Calculated properties

| formula | symmetry | case | method | E_f [eV] |
|---|---|---|---|---|
| hexagonal Cs2Mg2Br3I3 | #187 | Va_{Cs}[0] defect (site 2 of 2), relative to the pure elements, supercell of 30 atoms | PBEsol | 4.24 |